{"compound": "SrAg4Ge3", "space_group": "#123", "system": "on the lattice of SrZn4Ge3", "method": "HSE12s+SOC", "average DOS within approximately ±0.2 eV of the Fermi level [states/eV per atom]": 0.302}